At the HSE level, polar orthorhombic (Pca21) Hf₀.₅Zr₀.₅O₂ with Tb on 12.5% of the cation sites and compensating vacancies on 3.12% of the O sites (zero pressure, one Hf₁₄Zr₁₄Tb₄O₆₂ SQS) (remark: not checked against measurements) shows a Hill bulk modulus of 197 GPa and a Hill shear modulus of 89 GPa.
At the GGA-PBEsol level, polar orthorhombic ZrO₂ with both Sn substitution (6.25% of cation sites) and uncompensated O-site vacancies (3.12% of O sites) (zero pressure, one Zr₃₀Sn₂O₆₂ SQS) (remark: not checked against measurements) shows a Hill bulk modulus of 181 GPa and a Hill shear modulus of 92 GPa.
At the r²SCAN+rVV10 level, orthorhombic Pca2_1 HfO₂ with La and Al on 3.12% and 3.12% of the cation sites and compensating V_O on 1.56% of the O sites (zero pressure, one Hf₃₀LaAlO₆₃ SQS) (remark: not checked against measurements) shows a Hill bulk modulus of 202 GPa and a Hill shear modulus of 111 GPa.
According to r²SCAN, polar orthorhombic (Pca21) ZrO₂ with Y on 6.25% of the cation sites and compensating vacancies on 1.56% of the O sites (zero pressure, one Zr₃₀Y₂O₆₃ SQS) (remark: not checked against measurements) has a Hill bulk modulus of 201 GPa and a Hill shear modulus of 97 GPa.
At the DFT-LDA level, orthorhombic Pca2_1 Hf₀.₅Zr₀.₅O₂ with Al and Y on 6.25% and 6.25% of the cation sites and compensating V_O on 3.12% of the O sites (zero pressure, one Hf₁₄Zr₁₄Al₂Y₂O₆₂ SQS) (remark: not checked against measurements; uncertain, as one strain is very soft) shows a Hill bulk modulus of 203 GPa and a Hill shear modulus of 63 GPa.
At the DFT-LDA level, polar Pca2₁ HfO₂ with cation-site fractions of 3.12% Gd and 3.12% Nb (zero pressure, one Hf₃₀GdNbO₆₄ SQS) (remark: not checked against measurements) shows a Hill bulk modulus of 234 GPa and a Hill shear modulus of 117 GPa.
At the r²SCAN+rVV10 level, monoclinic ZrO₂, space group P21/c, doped with yttrium (18.8% of cation sites) and containing 4.69% compensating oxygen vacancies (zero pressure, one Zr₂₆Y₆O₆₁ SQS) (remark: not checked against measurements) shows a Hill bulk modulus of 173 GPa and a Hill shear modulus of 82 GPa.
At the DFT-LDA level, orthorhombic Pca2_1 ZrO₂ with Gd and Ce on 6.25% and 3.12% of the cation sites and compensating V_O on 1.56% of the O sites (zero pressure, one Zr₂₉Gd₂CeO₆₃ SQS) (remark: not checked against measurements) shows a Hill bulk modulus of 220 GPa and a Hill shear modulus of 97 GPa.
At the r²SCAN+rVV10 level, monoclinic ZrO₂ (P21/c) alloyed with Ge at 9.38% of the metal sites (zero pressure, one Zr₂₉Ge₃O₆₄ SQS) (remark: not checked against measurements; the monoclinic phase is strongly distorted) shows a Hill bulk modulus of 198 GPa and a Hill shear modulus of 84 GPa.
At the r²SCAN+rVV10 level, orthorhombic Pca2_1 ZrO₂ with Gd and Si on 6.25% and 3.12% of the cation sites and compensating V_O on 1.56% of the O sites (zero pressure, one Zr₂₉Gd₂SiO₆₃ SQS) (remark: not checked against measurements) shows a Hill bulk modulus of 202 GPa and a Hill shear modulus of 88 GPa.
According to r²SCAN+rVV10, polar orthorhombic (Pca21) Hf₀.₅Zr₀.₅O₂ with Be on 3.12% of the cation sites and compensating vacancies on 1.56% of the O sites (zero pressure, one Zr₁₆Hf₁₅BeO₆₃ SQS) (remark: not checked against measurements) has a Hill bulk modulus of 208 GPa and a Hill shear modulus of 105 GPa.
At the r²SCAN+rVV10 level, polar orthorhombic HfO₂ (space group 29) with a cation-site Ti fraction of 9.38% (zero pressure, one Hf₂₉Ti₃O₆₄ SQS) (remark: not checked against measurements) shows a Hill bulk modulus of 187 GPa and a Hill shear modulus of 113 GPa.
According to r²SCAN, polar orthorhombic (Pca21) Hf₀.₅Zr₀.₅O₂ with Cr on 12.5% of the cation sites and compensating vacancies on 3.12% of the O sites (zero pressure, one Hf₁₄Zr₁₄Cr₄O₆₂ SQS) (remark: not checked against measurements) has a Hill bulk modulus of 179 GPa and a Hill shear modulus of 93 GPa.
At the DFT-LDA level, polar o-ZrO₂ co-doped with cation-site Nb (12.5%) and anion-site N (6.25%) (zero pressure, one Zr₂₈Nb₄O₆₀N₄ SQS) (remark: not checked against measurements) shows a Hill bulk modulus of 229 GPa and a Hill shear modulus of 110 GPa.
At the r²SCAN+rVV10 level, tetragonal ZrO₂ (P42/nmc) whose O sites are 6.25% vacant, uncompensated (Zr₃₂O₆₀ periodic cell, no epitaxial constraint, relaxed lattice) (remark: not checked against measurements) shows a Hill bulk modulus of 194 GPa and a Hill shear modulus of 77 GPa.
According to r²SCAN, polar orthorhombic (Pca21) HfO2 with Y on 12.5% of the cation sites and compensating vacancies on 3.12% of the O sites, with the dopants filling adjacent cation planes in turn, normal to the polar phase's c axis (stress-free, Hf28Y4O62 cell) (remark: not checked against measurements; a more distorted form of the stress-free polar phase is lower) has a Hill bulk modulus of 210 GPa and a Hill shear modulus of 102 GPa.